crystal	system	functional	remark	result
BiScO3 with the defect pyrochlore structure	stress-free, space group P1	r2SCAN+rVV10	not checked against measurements; the defect-pyrochlore cell is partly reconstructed; the defect-pyrochlore cell's phonons weren't tested	average Bi bond length 2.189 Å; effective co-ordination number of bismuth 3.6; average Sc bond length 2.091 Å; effective co-ordination number of scandium 5.4
perovskite BiAlO3	stress-free, space group R3c	r2SCAN+rVV10	not checked against measurements	average Bi bond length 2.425 Å; length of the shortest bond to any bismuth atom 2.309 Å; effective co-ordination number of bismuth 6.7; max. Bi displacement from ideal site 0.46 Å; average Al bond length 1.911 Å; length of the shortest bond to any aluminum atom 1.871 Å